compound	system	theory	result
gaseous Si(NHiPr)(NMe2)3	-	PBE0-D3(BJ)	dipole moment 0.29 D; energy of the highest occupied molecular orbital -5.85 eV; theoretical E$_{LUMO}$ − E$_{HOMO}$ 5.59 eV; zero-point vibrational energy (ZPVE) 946.5 kJ/mol; standard molar entropy S°_m(298 K) 597 J/(mol K); harmonic frequency of the mode with the highest IR intensity 2974 1/cm
an isolated pair of neutral Ag and Lu atoms	lowest electronic state found, positive if the Lu end is positive	scalar-relativistic r2SCAN	electric dipole moment at an internuclear distance of 0.4 Å 0.66 D; electric dipole moment at an internuclear distance of 0.45 Å -0.72 D; electric dipole moment at an internuclear distance of 0.5 Å 1.59 D; electric dipole moment at an internuclear distance of 0.6 Å 4.20 D; electric dipole moment at an internuclear distance of 0.7 Å -0.04 D; electric dipole moment at an internuclear distance of 0.8 Å 4.42 D
gaseous Ir(CH3)(CO)2	-	ωB97X-D3(BJ)	dipole moment μ 1.87 D
gaseous [ZnMe(NMe2)]2	-	PBE0-D3(BJ)	dipole moment 0.55 D; energy of the highest occupied molecular orbital -6.13 eV; theoretical E$_{LUMO}$ − E$_{HOMO}$ 5.69 eV; zero-point vibrational energy (ZPVE) 616.2 kJ/mol; standard molar entropy S°_m(298 K) 570 J/(mol K); harmonic frequency of the mode with the highest IR intensity 2973 1/cm
gaseous Pt(SiH2Cl)Cl(CO)2	-	ωB97X-D3(BJ)	dipole moment μ 3.98 D
Ge–Sn pair (neutral atoms, isolated)	lowest electronic state found, positive if the Sn end is positive	scalar-relativistic r2SCAN	electric dipole moment at an internuclear distance of 0.3 Å -0.74 D; electric dipole moment at an internuclear distance of 0.35 Å -1.31 D; electric dipole moment at an internuclear distance of 0.4 Å -2.05 D; electric dipole moment at an internuclear distance of 0.45 Å -1.77 D; electric dipole moment at an internuclear distance of 0.5 Å -1.94 D; electric dipole moment at an internuclear distance of 0.6 Å -1.20 D
gaseous Sn(S2CNEt2)2(Me)2	from the crystal with space group C2/c, 6 formula units per primitive cell	rev-vdW-DF2	dipole moment μ 2.63 D; lowest harmonic frequency ω$_{min}$ 16 1/cm; average Sn-S bond distance 2.568 Å; average Sn-C bond distance 2.152 Å
gaseous Ir(acac)(C4H6)	C4H6: butadiene, acac: acetylacetonato	PBE0-D3(BJ)	dipole moment 2.08 D; energy of the highest occupied molecular orbital -5.83 eV; theoretical E$_{LUMO}$ − E$_{HOMO}$ 4.58 eV; zero-point vibrational energy (ZPVE) 531.6 kJ/mol; standard molar entropy S°_m(298 K) 474 J/(mol K); harmonic frequency of the mode with the highest IR intensity 1629 1/cm
gaseous Mn(MeCp)(CO)3	name: tricarbonyl(methylcyclopentadienyl)manganese	ωB97M-V without VV10//ωB97X-D3(BJ)	μ 3.15 D
gaseous HOSiH2OSiH2Cl	-	ωB97X-D3(BJ)	dipole moment μ 0.84 D
gaseous Cu(NH2)(acac)	name: (acetylacetonato)(amido)copper	ωB97M-V without VV10//ωB97X-D3(BJ)	μ 1.67 D
Cs–Hf pair (neutral atoms, isolated)	lowest electronic state found, positive if the Hf end is positive	scalar-relativistic r2SCAN	electric dipole moment at an internuclear distance of 1.5 Å -0.76 D; electric dipole moment at an internuclear distance of 1.6 Å -1.03 D; electric dipole moment at an internuclear distance of 1.8 Å -1.38 D; electric dipole moment at an internuclear distance of 2 Å -2.47 D; electric dipole moment at an internuclear distance of 2.2 Å -4.04 D; electric dipole moment at an internuclear distance of 2.4 Å -5.54 D
gaseous RhF2	name: rhodium difluoride	ωB97M-V without VV10//ωB97X-D3(BJ)	μ 0.00 D
gaseous HNEtMe	name: ethylmethylamine	ωB97M-V without VV10//ωB97X-D3(BJ)	μ 0.95 D; mean static electronic polarisability 7.63 Å^3
gaseous TaMe4	-	PBE0-D3(BJ)	dipole moment 0.00 D; energy of the highest occupied molecular orbital -4.29 eV; theoretical E$_{LUMO}$ − E$_{HOMO}$ 2.81 eV; zero-point vibrational energy (ZPVE) 356.7 kJ/mol; standard molar entropy S°_m(298 K) 436 J/(mol K); harmonic frequency of the mode with the highest IR intensity 559 1/cm
Al–Kr pair (neutral atoms, isolated)	lowest electronic state found, positive if the Kr end is positive	scalar-relativistic r2SCAN	electric dipole moment at an internuclear distance of 1.8 Å 5.15 D; electric dipole moment at an internuclear distance of 2 Å 4.56 D; electric dipole moment at an internuclear distance of 2.2 Å 3.83 D; electric dipole moment at an internuclear distance of 2.4 Å 3.07 D; electric dipole moment at an internuclear distance of 2.6 Å 2.37 D; electric dipole moment at an internuclear distance of 2.8 Å 1.76 D